- hexagonal Ta2Co3Si (P63/mmc, No. 194): r2SCAN+rVV10 principal component of the electric field gradient at the tantalum nucleus -3.24 10²¹ V/m², EFG asymmetry parameter η at Ta 0.00, max. ν_NQR(¹⁸¹Ta) 53.26 MHz, ¹⁸¹Ta quadrupole coupling constant 248.55 MHz
- orthorhombic LuMnFe2Be2 (Cmmm, No. 65): r²SCAN net magnetization 1.1 μB per atom